Computed values

GaAs [F-43m], Mn on Ga's site at the Ga core of the 90° Shockley partial, Burgers vector 1/6⟨112⟩, line along ⟨110⟩, glide plane (111), core structure: glide set, with the double-period reconstruction, one defect per 16.0 Å of line by r²SCAN (remark: this method missed its lab check in Si; includes the potential of a charged line, which depends on the cell) => binding energy to the dislocation (positive = attractive) at a Fermi level 0.21 eV above the VBM 0.73 eV, binding energy to the dislocation (positive = attractive) at a Fermi level 0.82 eV above the VBM 0.16 eV
elemental silicon (Si) [Fd-3m, no. 227], K interstitial at the 30° Shockley partial dislocation, Burgers vector 1/6⟨112⟩, line along ⟨110⟩, glide plane (111), core structure: glide set, with its core atoms paired along the line, one defect per 15.4 Å of line by r²SCAN (remark: this method missed its lab check) => dislocation binding energy of the defect with charge +1, positive if attractive 3.84 eV
carborundum (SiC) [P6_3mc, no. 186], substitutional Ga on the Si site at the Si-core 30° Shockley partial in the basal plane, 4H polytype, Burgers vector 1/3⟨1-100⟩, line along ⟨11-20⟩, glide plane (0001), core structure: glide set, with its core atoms paired along the line, one defect per 12.3 Å of line by r²SCAN (remark: this method missed its lab check in Si) => binding energy to the dislocation (positive = attractive) at a Fermi level 0.44 eV above the VBM 1.67 eV, binding energy to the dislocation (positive = attractive) at a Fermi level 2.44 eV above the VBM 0.31 eV